Simulation summary

wurtzite AlN (No. 186), Cr(Al), neutral, 3 unpaired electrons, 1e20 defects/cm³ by HSE06 (partly with r2SCAN force constants) + T-matrix and Boltzmann transport (remark: the same calculation in r2SCAN missed its lab check; leaves out scattering by the defect's spin or reorientation; from a small supercell, whose images affect the defect strongly; the force constants are rough) => average phonon-defect scattering rate at 2 THz due to force-constant changes only 2.3 ns⁻¹, average phonon-defect scattering rate at 3 THz due to force-constant changes only 17 ns⁻¹, average phonon-defect scattering rate at 4 THz due to force-constant changes only 84 ns⁻¹, average phonon-defect scattering rate at 6 THz due to force-constant changes only 110 ns⁻¹, average phonon-defect scattering rate at 8 THz due to force-constant changes only 61 ns⁻¹, average phonon-defect scattering rate at 12 THz due to force-constant changes only 26 ns⁻¹
bare bixbyite In2O3(111), B atom (in BCl2; bonded to 2 Cl, and to O of the surface) of reacted BCl3 (split into BCl2 (on O) and Cl (on In)), coverage 0.56 per nm² by r2SCAN on r2SCAN+rVV10 geometries (remark: other products may be lower) => Bader effective charge of boron in the ground state 2.17 e, final-state partial charge on B from Bader analysis, including the charge of the core hole 1.16 e, core-hole-induced increase in the adsorbate's Bader electron count (overestimates CT) 0.57
Os (P63/mmc), free-standing 1.08 nm thick (0001) film, 5 atomic layers, with 7.7 N atoms/nm² adsorbed in an ordered layer on the top face, 300 K, current along [1-100] by RPBE on rescaled r2SCAN geometries (remark: not checked against measurements) => ballistic conductance per unit width for a Fermi level shift of -0.2 eV 15.3 G₀/nm, ballistic conductance per unit width for a Fermi level shift of -0.1 eV 16.2 G₀/nm, ballistic conductance per unit width for a Fermi level shift of +0.1 eV 16.9 G₀/nm, ballistic conductance per unit width for a Fermi level shift of +0.2 eV 16.5 G₀/nm
Ge–Ge scission by F⁻ in aqueous media (germanium modeled as the Ge(OH)F2–GeH3 cluster), 3 further explicit waters, etchant at 1 mol/L, an alternative to the lowest path found, associative path by r2SCAN-D4/SMD//B3LYP-D4 (remark: this method missed its lab check; the vibrations don't confirm a saddle; ωB97M-V's barriers for Ge and SiGe are far above those from measured etch rates) => Gibbs free energy barrier at 25 °C (largest rise from the reactants or any preceding minimum) 124.6 kJ/mol
the gas-phase oxidative addition IrCl3 + CH3CH2I → Ir(C2H5)Cl3I by ωB97X-D3(BJ) => entropy of activation at 298 K and 1 bar (singlet pathway, from separated reactants) -198.7 J/(mol K), ΔZPE‡ (singlet, relative to separated reactants) -1.5 kJ/mol
AlH2(CH3O)* → AlH(CH3O)* + H* on D0₂₃-ZrAl3(110), Al-terminated by rev-vdW-DF2 (remark: this method puts whole depositions too far uphill) => reaction energy at infinite separation of the adsorbed species 0.12 eV
H(ads) on Ru(0001) predosed with Si to 12.6 atoms per nm², 1.59 nm² cell by r2SCAN+rVV10//rev-vdW-DF2 (remark: the same calculation in rev-vdW-DF2 missed its lab check on clean surfaces; an adsorbed state may be short-lived; the layer has a lower arrangement that the search missed; the search may have missed a lower arrangement of the layer; the clean surface's cell may differ in width) => change in adsorbate binding energy from the clean surface (positive = weakened, negative = strengthened) 0.00 eV
amorphous Ga-Zn oxide (Ga:Zn = 1:2), Zn atom (bonded to 4 O; 3.07 Å from the defect) at an O vacancy (charge +2; the missing O was bonded to 1 Ga and 2 Zn; nearest metals Zn at 1.7 Å, Ga at 2.6 Å, Zn at 3.1 Å, Zn at 3.2 Å and Ga at 3.3 Å) by HSE06 on r2SCAN geometries (remark: such values missed their lab check; a learned potential made the glass) => ⁶⁷Zn quadrupolar coupling constant C_Q 18.2 MHz
product complex of the gas-phase ligand exchange WCl6 + Al(N(CH3)2)3 → W(N(CH3)2)Cl5 + Al(N(CH3)2)2Cl, singlet by PBE0-D3(BJ)//ωB97X-D3(BJ) (remark: not checked against measurements) => 298 K enthalpy referenced to the isolated reactants -168.7 kJ/mol
the gas-phase oxidative addition Ir(EtCp)(CO) + SiH4 → IrH(EtCp)(SiH3)(CO) by ωB97X-D3(BJ) => d(Si–H) of the broken bond in the product 2.49 Å, Mayer bond order of the broken Si-H bond in the product 0.09, newly formed Ir–Si bond distance in the product 2.34 Å, Mayer bond order of the new Ir-Si bond in the product 0.94, newly formed Ir–H bond distance in the product 1.59 Å, Mayer bond order of the new Ir-H bond in the product 0.83
ScAl (Pm-3m), free-standing 0.77 nm diameter [111] nanowire, 14 atoms per repeat, as Al7Sc7 by PBEsol on rescaled r2SCAN geometries (remark: partly reconstructed from the ideal cut) => max. site magnetic moment 0.29 μB, lowest site magnetic moment (largest moment taken as positive) -0.25 μB, net total of the atom-resolved magnetic moments (14-atom cell) 0.13 μB
the reaction Mo(N(CH3)2)4* → Mo(CH3NCH2)(N(CH3)2)3* + H* on Mo(321) precovered with 10.8 NH per nm², 1.67 nm² cell by r2SCAN+rVV10//rev-vdW-DF2 (remark: the same calculation in rev-vdW-DF2 missed its lab check on clean surfaces' barriers; the clean surface was searched harder than the layer; it binds differently on the clean surface) => ETS(covered) − ETS(clean), both relative to the gas phase 4.28 eV
bare Cu2O(111), reaction TiCl4 → TiCl3* + Cl* (dissociative adsorption), 1.24 nm² cell by RPBE//r2SCAN+rVV10 (remark: not checked against measurements; other bonds change too) => E(product) − E(separated reactants) -0.99 eV
insertion AlH(CH3)2(g) + GeH2(g) → AlH(GeH2CH3)(CH3)(g) by collision theory for hard spheres 5 Å across (remark: not checked against measurements; no saddle was found, and the real rate may be far lower; may be far slower at low pressure) => upper limit to log₁₀ k at 100 °C (high-pressure limit, k in cm³ molecule⁻¹ s⁻¹) -9.4, upper limit to log₁₀ k at 200 °C (high-pressure limit, k in cm³ molecule⁻¹ s⁻¹) -9.4, upper limit to log₁₀ k at 300 °C (high-pressure limit, k in cm³ molecule⁻¹ s⁻¹) -9.3, upper limit to log₁₀ k at 400 °C (high-pressure limit, k in cm³ molecule⁻¹ s⁻¹) -9.3
a shorted capacitor of wurtzite AlN (0001) between HfN(110) electrodes, 8 cation planes thick, rock-salt HfN strained to fit the film, abrupt single-domain model by RPBE on r2SCAN+rVV10 geometries (remark: the same calculation in HSE06 missed its lab check) => φBn at the interface where P points from the electrode into the film 2.43 eV, φBn at the interface where P points from the film into the electrode 1.41 eV, hole SBH at the interface on the tail side of the polarization vector 1.87 eV, p-type Schottky barrier with polarisation pointing towards the interface 2.89 eV
hydroxylated anatase TiO2 (001) facet with 4.7 singly coordinated OH groups per nm², surface Ti atom (bonded to 6 O; 1.5 Å below the adsorbate-free surface's top heavy atom) beside reacted NF3 (split into NO (with O from the slab, with no bond to the surface) and 3 × F (on Ti)), coverage 0.78 per nm² by HSE06 ΔSCF on r2SCAN+rVV10 geometries (remark: its lab check passed, but had no case like this; the real surface's full reconstruction is left out; its calibration, in a metal, may not carry over; other products may be lower; less sure for a transition metal in a compound) => Ti 2p3/2 BE (vs. E_vac of the adsorbate-free surface, one-point calibration to experiment) 463.72 eV
a-In-Ga-O (cation ratio In:Ga = 1:1), In atom (bonded to 5 O at 2.05 to 2.21 Å), defect-free, quenched sample 5 by r2SCAN with semicore states (remark: such values missed their lab check, which had only other elements; a learned potential made the glass) => ¹¹⁵In NQCC (C_Q) 309 MHz
alpha-SnO, H(i), charge +1, C1 but nearly Cs symmetry, local vibrational mode: the 3rd highest of 3, a bend or wag of H across its bond to O by PBEsol at r2SCAN's lattice (remark: the structure may be metastable in r2SCAN) => harmonic frequency 774 cm⁻¹
Ti(NMe2)4 adsorbed on hydroxylated rutile SnO2(110), with 4.7 terminal OH and 4.7 bridging OH per nm², coverage 0.78 per nm², reacted: TiC8H25N4 (with H from the surface, on O) by RPBE-D3//r2SCAN+rVV10 (remark: not checked against measurements; depends on the slab's thickness; other products may be lower) => adsorption energy of the reacted state relative to the gas-phase molecule (negative if exothermic) -1.53 eV
ordered Hf0.5Zr0.5O2 (No. 7), Mn(Hf), polar orthorhombic phase, Hf and Zr in alternate (001) planes, charge -2, spin 5/2, about C1 symmetry, nucleus: O with 2 Zr at 2.07 to 2.20 Å, 1 Hf at 2.15 Å and 1 Mn at 2.34 Å, 2.34 Å from the atom with the most spin by HSE06 => ¹⁷O A-tensor eigenvalue of smallest magnitude -4.09 MHz, intermediate-magnitude principal value of the ¹⁷O hyperfine tensor -4.29 MHz, largest-magnitude principal value of the ¹⁷O hyperfine tensor -7.36 MHz, A_iso^core(¹⁷O) 0.49 MHz
Mn substituting for Ni at the coincidence interface of Si-terminated NiSi2(111) with O-terminated α-quartz SiO2(0001), one solute atom per 0.88 nm², matched at 7:4 surface cells, rotated by 19.1°, SiO2 strained by 2.4% and 2.4% by PBEsol (remark: not checked against measurements; an idealized interface, with no sites tried inside the SiO2; the partner has distorted) => E_seg,min (from a substitutional site in bulk NiSi2, negative if bound) 0.43 eV
amorphous Si2N2O with 1.7 NH2, 3.4 OH and 3.4 NH per nm², etch step (*N)(*O)2Si(NH2) + HF(g) + H2O(g) → (*N)(*O)SiF(NH2) + *OH + H2O(g) (HF breaking the Si-O back bond, with H2O as the proton's relay), at the Si that starts bonded to O at 1.63, O at 1.64, N at 1.71 and N at 1.72 Å, whose 1.63 Å bond breaks, 1.18 nm² cell by RPBE//r2SCAN+rVV10 (remark: not checked against measurements; a better way to the gas may need less; its edge-sharing tetrahedra may be unusually reactive; one patch of a glass that a learned potential made; one site of one small amorphous model; the surface is metastable, as it has a lower form) => desorption energy of the gas-phase product 0.38 eV
hexagonal SiC (No. 186), C-site P impurity at the basal 30° Shockley partial dislocation with Si core, 4H polytype, Burgers vector 1/3⟨1-100⟩, line along ⟨11-20⟩, glide plane (0001), core structure: glide set, with its core atoms paired along the line, one defect per 12.3 Å of line by r2SCAN => shortest bond length of P at the dislocation core in the +1 charge state 2.13 Å, Löwdin atomic charge of P at the dislocation core (defect charge state +1) -0.14 e, distance of the lowest-energy site from the dislocation core centre, charge state +1 2.8 Å, Voronoi excess volume, before segregation, of its most favourable core site at charge +1 7.5 %
reaction Co(Me-amd)2(g) + 4 H2O2(g) → Co(s) + 4 CO2(g) + 4 HCN(g) + 11 H2(g), Me-amd: N,N'-dimethylacetamidinate by RPBE//rev-vdW-DF2 (remark: this method missed its lab check, putting depositions too far uphill) => electronic energy change of the reaction, ΔE -5.34 eV, ΔrG at 200 °C, pi = 1 bar for every gas -16.20 eV, ΔrG at 300 °C, pi = 1 bar for every gas -17.95 eV, ΔrG at 400 °C, pi = 1 bar for every gas -19.71 eV